Calculated properties

yttrium oxynitrate (YO(NO3)) (Pmmn, orthorhombic), element: O by r2SCAN, initial state alone → mean initial-state estimate of the O 1s binding energy 527.79 eV, range of the initial-state estimates of O 1s over the sites 2.81 eV